We ran HSE06 on r²SCAN geometries on a Ga atom (bonded to 4 O; 2.96 Å from the defect) at an O vacancy holding two H (charge 0; as two H on metals; the missing O was bonded to 2 Ga and 1 Zn; nearest metals Ga at 1.9 Å, Zn at 2.1 Å, Ga at 2.2 Å, In at 3.4 Å and Ga at 3.7 Å) in low-density a-InGaZnO4 model with ρ = 5.24 g·cm⁻³ (remark: such values missed their lab check; a learned potential made the glass) and found that its quadrupole coupling C_Q of ⁷¹Ga is -18.6 MHz. When a Ga atom (neighbours O at 1.89, 1.93, 1.94, 1.97 and 2.22 Å; nearest metal In at 2.99 Å; 2.28 Å from the defect) at interstitial H (charge +1; as a hydroxyl; nearest metals Ga at 2.3 Å, In at 2.5 Å, In at 2.5 Å, Ga at 2.7 Å and Ga at 2.9 Å) in amorphous indium-gallium oxide (1:2 In:Ga) is calculated with HSE06 on r²SCAN geometries (remark: such values missed their lab check; a learned potential made the glass), the quadrupole coupling C_Q of ⁷¹Ga is 29.6 MHz and the field-gradient asymmetry η is 0.54. When a Ga atom (bonded to 4 O; 3.44 Å from the defect) at an O vacancy holding two H (charge +2; as one H on metal and a hydroxyl; the missing O was bonded to 2 In and 2 Ga; nearest metals Ga at 2.0 Å, In at 2.2 Å, Ga at 2.2 Å, In at 2.7 Å and Ga at 3.4 Å) in amorphous In-Ga oxide (In:Ga = 3:1) is calculated with r2SCAN (remark: such values missed their lab check; a learned potential made the glass; the sign means little, as η is near 1), the quadrupole coupling C_Q of ⁷¹Ga is -14.2 MHz and the field-gradient asymmetry η is 0.98. We ran HSE06 on r²SCAN geometries on a Ga atom (bonded to 4 O; to 5 O without the defect; 2.31 Å from the defect) at an O vacancy holding one H (charge +1; as H on metal; the missing O was bonded to 4 Ga; nearest metals Ga at 1.8 Å, Ga at 2.1 Å, Ga at 2.2 Å, Ga at 2.3 Å and Ga at 3.4 Å) in Ga2O3 (amorphous) (remark: such values missed their lab check; a learned potential made the glass) and found that its quadrupole coupling C_Q of ⁷¹Ga is 20.2 MHz. When a Ga atom (bonded to 4 O; 3.31 Å from the defect) at an O vacancy holding one H (charge +1; as H on metal; the missing O was bonded to 3 Ga; nearest metals Ga at 1.8 Å, Ga at 2.0 Å, Ga at 2.3 Å, Ga at 3.3 Å and Zn at 3.4 Å) in amorphous gallium-zinc oxide (2:1 Ga:Zn) is calculated with LAK on r²SCAN geometries (remark: such values missed their lab check; a learned potential made the glass), the quadrupole coupling C_Q of ⁷¹Ga is 18.5 MHz. When a Ga atom (bonded to 4 O; 3.96 Å from the defect) (the higher in coupling of 2 such) at an O vacancy holding two H (charge 0; as two H on metals; the missing O was bonded to 3 In and 1 Zn; nearest metals In at 2.1 Å, Zn at 2.3 Å, In at 2.5 Å, In at 2.6 Å and Zn at 3.4 Å) in amorphous In-Ga-Zn oxide (In:Ga:Zn = 1:1:2) is calculated with r2SCAN (remark: such values missed their lab check; a learned potential made the glass; includes a lasting rearrangement of the glass), the quadrupole coupling C_Q of ⁷¹Ga is -13.7 MHz and the field-gradient asymmetry η is 0.48. When a Ga atom (neighbours O at 1.83, 1.87, 1.88 and 1.92 Å; nearest metal Ga at 2.73 Å; 2.25 Å from the defect) at an O vacancy (charge +2; the missing O was bonded to 2 Ga and 1 Zn; nearest metals Zn at 2.0 Å, Ga at 2.2 Å, Ga at 2.3 Å, Ga at 2.5 Å and Ga at 3.3 Å) in In-Ga-Zn oxide (amorphous, 2:1:1 metal atomic ratio) is calculated with HSE06 on r²SCAN geometries (remark: such values missed their lab check; a learned potential made the glass), the quadrupole coupling C_Q of ⁷¹Ga is 40.7 MHz and the field-gradient asymmetry η is 0.28. We ran r2SCAN on a Ga atom (bonded to 5 O; to 4 O without the defect; 3.12 Å from the defect) at an O vacancy holding two H (charge +2; as one H on metal and a hydroxyl; the missing O was bonded to 2 In, 1 Ga and 1 Zn; nearest metals In at 2.0 Å, In at 2.2 Å, Ga at 2.2 Å, Zn at 2.9 Å and Ga at 3.4 Å) in In-Ga-Zn oxide (amorphous, 3:1:2 metal atomic ratio) (remark: such values missed their lab check; a learned potential made the glass) and found that its quadrupole coupling C_Q of ⁷¹Ga is 23.7 MHz and its field-gradient asymmetry η is 0.16.